Simulation summary

Rb<sub>2</sub>AuH<sub>5</sub> in #107, biaxially strained by +2.4% in the (001) plane by GGA-PBEsol => energy relative to the unstrained cell 1.472 meV/atom, mean in-plane stress, positive in tension 0.501 GPa
orthorhombic magnesium silicon nitride in #33, +1.2% [100] uniaxial strain by MACE-MPA-0 (machine-learned potential) => energy relative to the unstrained cell 1.137 meV/atom, uniaxial stress, positive in tension 2.809 GPa
alpha-NaFeO2-type SrHfN<sub>2</sub>, biaxially strained by -1% in the (0001) plane by CHGNet 0.3.0 (machine-learned potential) => energy relative to the unstrained cell 2.531 meV/atom, mean in-plane stress, positive in tension -2.700 GPa
zinc-blende GaSb in F-43m, +2.25% shear strain between [110] and [001] by GGA-PBEsol => energy relative to the unstrained cell 1.699 meV/atom, shear stress 0.867 GPa
ordered AlP<sub>0.5</sub>As<sub>0.5</sub> in #160, biaxially strained by +1.5% in the (0001) plane by PET-OMat-S+D3(BJ) (machine-learned potential) => energy relative to the unstrained cell 5.212 meV/atom, mean in-plane stress, positive in tension 2.521 GPa
wolframite-type scandium tantalate in #13, uniaxially strained by -3% along [010], zero transverse strain by LDA => energy relative to the unstrained cell 9.083 meV/atom, uniaxial stress, positive in tension -7.754 GPa
BaYSe<sub>2</sub>F in #123, biaxially strained by -3% in the (001) plane by r2SCAN+D3(BJ) => energy relative to the unstrained cell 25.77 meV/atom, mean in-plane stress, positive in tension -5.472 GPa
beta-beryllium oxide, biaxially strained by -1% in the (110) plane by GGA-PBEsol => energy relative to the unstrained cell 2.441 meV/atom, mean in-plane stress, positive in tension -4.946 GPa